trigonal AlSiO<sub>3</sub> (space group P-31m, No. 162)
functional: vdW-DF-cx
remark: doubtful: it includes the strain energy of another functional's geometry
formation enthalpy: -2.93 eV per atom

monoclinic Ag<sub>3</sub>NbS<sub>2</sub>TeSe (space group Cm, No. 8), (001)-plane biaxial strain: -2%
functional: SevenNet-0 (machine-learned potential)
mean atomic volume: 29.2 Å³/atom

triclinic Cs<sub>2</sub>Sb<sub>2</sub>SeTe<sub>3</sub> (space group P1, No. 1)
functional: r2SCAN+D4
remark: doubtful: it includes the strain energy of another functional's geometry
formation enthalpy: -0.65 eV per atom

trigonal ZrSn<sub>2</sub>O<sub>6</sub> (space group P-31m, No. 162)
functional: LDA
static dielectric constant: 17.1

trigonal Ga<sub>2</sub>AlAs<sub>3</sub> (space group P3m1, No. 156), at 4 GPa
functional: GGA-PBEsol
mean atomic volume: 21.6 Å³/atom

Cs2AgRhCl6 (space group P-3m1), -2% biaxial strain in the (10-10) plane
functional: GGA-PBEsol
strain energy: 1.739 meV/atom
average in-plane stress (tensile positive): -0.503 GPa

CaTlO6Br (space group P312)
functional: LDA
compression modulus: 97 GPa

orthorhombic LaCo<sub>2</sub>PtAl<sub>2</sub> (space group Cccm, No. 66)
functional: HSE06
density of states within about 0.4 eV of the Fermi energy: 0.400 states/eV per atom
Hill shear modulus: 79.60 GPa
polycrystalline Young's modulus (Hill): 200.4 GPa
Γ-point frequency of the computational cell's topmost phonon branch: 408.3 cm⁻¹
Voigt-Reuss-Hill Poisson ratio ν<sub>VRH</sub>: 0.259
longitudinal sound speed in the polycrystalline material: 5.313 km s⁻¹

rock-salt GaN, (111)-plane biaxial strain: -3%
functional: LDA
remark: doubtful: the pseudopotential, basis or grid may have caused an error
frequency of the lowest Γ-point optical mode (negative values denote imaginary frequencies): 379.9 cm⁻¹

ZrRuAl2 (space group Cmcm)
functional: GGA-PBEsol
remark: without LO-TO splitting
highest Γ-point phonon frequency: 371 cm⁻¹

trigonal GaB<sub>2</sub>As<sub>3</sub> (space group P3m1, No. 156)
functional: HSE06
calculated minimum direct band gap: 1.282 eV

rhombohedral Ba<sub>2</sub>SnPbO<sub>6</sub> (space group R3, No. 146)
functional: r²SCAN
density: 6.876 g cm⁻³
mean NN distance: 2.202 angstrom
cell parameter a: 5.815 angstrom
lattice parameter c: 17.24 angstrom
average bond length from Sn to its 6 closest atoms: 2.101 angstrom
average bond length from Pb to its 6 closest atoms: 2.206 angstrom